Calculated properties

## Hf2SiN4 (space group Fd-3m)
r2SCAN results
formation energy: -1.42 eV/atom

## BeSiP2 (space group Pna21)
r2SCAN results
formation energy: -0.44 eV/atom